Computed values

Q: What does r2SCAN+D3(BJ) give for C18H10F3NO6S4 (P-1) (under 1 GPa pressure) (remark: doubtful: the cell isn't fully relaxed)?
A: The calculated band gap is 1.1 eV.

Q: What does DFT (PBEsol) give for Pt5CuP (P4/mmm) (remark: without LO-TO splitting)?
A: The highest Γ-point phonon frequency is 352 cm^-1.

Task: estimate the rev-vdW-DF2 result for RuSe4 (C2/m).
Answer: average DOS within approximately ±0.4 eV of the Fermi level 0.393 states/eV per atom

Task: estimate the r2SCAN meta-GGA result for Sr3NbN3 (Cmcm).
Answer: electron effective mass m* 0.80 m₀

Task: estimate the rVV10 result for C27H22N2O (P-1).
Answer: harmonic average of the effective mass of holes over crystal directions 2.602 m₀

Task: estimate the HSE06 hybrid DFT result for LaFeSi3 (I4mm) (-4.5% uniaxial strain along [110], other dimensions held).
Answer: calculated band gap 0.0 eV

Q: What does PET-OMAD-S (machine-learned potential) give for AuZn2Ge (P4/mmm)?
A: The ΔEf is 0.0 eV per atom.

Q: What does PBEsol+U+D3(BJ) give for a 2D slab of NpSO5?
A: The E_vac − E_CBM is 5.4 eV.

Q: What does DFT-LDA give for TiFeIrZn (F-43m) (UUDD spin arrangement)?
A: The net magnetic moment μ is 0.0 Bohr magnetons per atom.

Q: What does DFT (PBEsol) give for Cs4Ca2Cl4IBr3 (Amm2) (+1% uniaxial strain along [010], other dimensions held)?
A: The electron effective mass m* is 0.36 m₀.

Q: What does r2SCAN-L give for NbMo2CrN2 (P4mm) (+3% biaxial strain in (001), no Poisson relaxation)?
A: The net magnetic moment μ is 0.3 Bohr magnetons per atom.

Q: What does DFT (PBEsol) give for Cs2MoI6 (P-3m1) (in the unit cell of Cs2UI6)?
A: The average DOS within approximately ±0.2 eV of the Fermi level is 0.600 states/eV per atom, the DOS spin polarization near EF is 99.97 % and the largest local magnetic moment (spin contribution) is 1.549 Bohr magnetons.

Q: What does MACE-MPA-0 (machine-learned potential) give for U3RuRh2Sn3 (P-6) ((0001) in-plane biaxial strain of +1.5%)?
A: The atomic volume is 21 Å^3/atom.

Q: What does WC give for MgMnSe2 (P4/mmm) (remark: not the ground state)?
A: The net magnetic moment μ is 1.2 Bohr magnetons per atom.

Q: What does r2SCAN meta-GGA give for Hf2MoSiC4 (P3m1) (P3m1-ordered, unlike-pair fraction 40%)?
A: The atomic volume is 14 Å^3/atom.

Q: What does r2SCAN meta-GGA give for AgZrNO (P4/mmm) (under 2.5 GPa pressure)?
A: The unit-cell parameter a is 3.324 Å, the lattice constant c is 4.403 Å, the density is 7.820 g/cm3, the mean distance to the closest neighbouring atom is 2.202 Å, the shortest N nearest-neighbour distance is 2.202 Å and the longest N bond length in the first coordination shell is 2.350 Å.

Task: estimate the r2SCAN meta-GGA result for SrIn (R-3m) (R-3m before relaxation).
Answer: ΔEf -0.4 eV per atom

Task: estimate the DFT (PBEsol) result for HfIrSi5 (P4/mmm) (in the unit cell of HfIrGa5).
Answer: calculated band gap 0.0 eV

Task: estimate the r2SCAN meta-GGA result for Ag4SiCS6 (Pm).
Answer: density 4.512 g/cm3, mean distance to the closest neighbouring atom 2.076 Å, unit-cell parameter a 3.635 Å, b lattice parameter 11.76 Å, lattice constant c 5.716 Å and conventional unit cell angle β 91.40 degrees

Q: What does HSE06 hybrid DFT give for Ba5Sr3Ca2Zn2 (I4mm) (I4mm-ordered, unlike-pair fraction 29%) (remark: doubtful: it includes the strain energy of another functional's geometry)?
A: The ΔEf is 0.0 eV per atom.

Task: estimate the r2SCAN meta-GGA result for BaIrPtO6 (P312) ((0001) in-plane biaxial strain of +0.5%).
Answer: atomic volume 15 Å^3/atom

Q: What does HSE12 give for Ti5Al2C3 MAX phase (+2% biaxial strain in (11-20), no Poisson relaxation)?
A: The calculated band gap is 0.0 eV.

Q: What does PBEsol+D3(BJ) give for Zn3P2O8 (P-1)?
A: The calculated band gap is 3.4 eV.

Q: What does DFT (PBEsol) give for La2Ti2O7 (C2/m) (remark: doubtful)?
A: The harmonic average of the effective mass of holes over crystal directions is 1.543 m₀.